When Sn2HfSiO6 [R3] (-3% biaxial strain in the (0001) plane, other dimensions held) is calculated with r2SCAN+rVV10, the elastic strain energy is 24.59 meV per atom and the mean in-plane stress σ$_∥$ (positive = tensile) is -9.193 GPa.
When BiBaK [F$\bar{4}$3m] is calculated with r²SCAN, the ρ is 4.361 g/cm³, the average nearest-neighbor distance is 3.626 Å, the cell length a is 8.373 Å and the avg. distance from Bi to its 8 NNs is 3.626 Å.
We ran r²SCAN on Ca$_2$MgF$_6$ [P$\bar{3}$1m] (+3% axial strain along [0001] at fixed cross-section) and found that its elastic strain energy is 3.236 meV per atom and its uniaxial stress (tension positive) is 2.532 GPa.
We ran HISS on WV$_2$ [I4/mmm] and found that its minimum optical phonon frequency ω$_{min}$ at the Γ point (imaginary modes negative) is 192.3 1/cm.
When In$_2$Cu$_8$PdNi [Immm] is calculated with SG4, the V/N is 13.1 Å^3/atom.
We ran r2SCAN+D3(BJ) on monoclinic SiAs [C2/m] (pressurized to 3 GPa) and found that its minimum optical phonon frequency ω$_{min}$ at the Γ point (imaginary modes negative) is 71.19 1/cm.
When AlBN$_2$ [P3m1] (pressurized to 5 GPa) is calculated with r²SCAN (remark: without LO-TO splitting), the ω$_{max}$(Γ) is 1040 1/cm.
We ran LDA on PdNiCo$_4$Fe$_6$ [C2/m] and found that its net magnetic moment μ is 1.95 μ_B/atom.